1. tetragonal scheelite BiVO4 [I41/a, no. 88]: r2SCAN vibrational free energy (50 K) 64 meV/atom, vibrational free energy (100 K) 61 meV/atom, vibrational free energy (200 K) 48 meV/atom, vibrational free energy (298 K) 28 meV/atom, vibrational free energy (600 K) -71 meV/atom, vibrational free energy (1000 K) -258 meV/atom
2. monoclinic Zn3V2O8 (zinc vanadium oxide) [C2/c, no. 15]: r2SCAN mean static permittivity 10.8, mean polar phonon 53 meV, mean phonon 47 meV
3. Sn2P2Se6 [P21/c]: HSE06+SOC undoped Seebeck coefficient with scattering by density of states (900 K) -814 μV/K
4. monoclinic MgV2O6 (magnesium vanadium oxide) [C2/m, no. 12]: r2SCAN electronic permittivity 3.89, ionic permittivity 7.45, refractive index 1.97, birefringence 0.307, reflectance below the gap 0.107, electronic polarisability 13.6 Å³ per formula unit
5. tetragonal La2Zn2SbAsO2 [P4mm, no. 99]: r2SCAN nearest neighbours (La–O) 2.39 Å, nearest neighbours (Zn–As) 2.58 Å, nearest neighbours (Zn–Sb) 2.70 Å
6. scheelite-type YVO4 [I41/a]: r2SCAN band edge's slope at 300 K (valence edge at a fixed lattice) 0.36 meV/K, band edge's zero point shift (valence edge at a fixed lattice) 273 meV, band edge's shift at 300 K (valence edge at a fixed lattice) 331 meV
7. Sr3Te2Se [Immm], at 300 K: r2SCAN+rVV10 lattice thermal conductivity 6.2 W/(m K), isotopically pure lattice thermal conductivity 6.3 W/(m K), lattice thermal conductivity in 100 nm grains 4.1 W/(m K), lattice thermal diffusivity 5.3 mm²/s, isochoric heat capacity 1.16 MJ/(m³ K), heat capacity weighted anharmonic linewidth percent of frequency 1.0
8. orthorhombic MgMoO4 (magnesium molybdenum oxide) [Cmcm, no. 63]: r2SCAN isochoric specific heat at 298 K 0.591 J/(g K)